First-principles data

Task: estimate the r2SCAN result for a Zn atom (bonded to 4 O; 3.51 Å from the defect) at interstitial H (charge -1; as H on metal; nearest metals In at 1.9 Å, In at 2.0 Å, Zn at 2.2 Å, Ga at 3.2 Å and Zn at 3.3 Å) in reduced-density amorphous InGaZnO4 (ρ = 5.53 g cm⁻³) (remark: not checked against measurements; a learned potential made the glass; usually not the lowest form at this charge; without the cell's charged background, about 0.2 eV higher per unit of positive charge; with the core hole its sign may differ).
Answer: Zn 1s XPS binding energy shift (initial-state approximation) referenced to the mean of all Zn sites in the defect-free film 0.25 eV and initial-state chemical shift of the Zn 1s XPS binding energy from the same atom's defect-free value -0.15 eV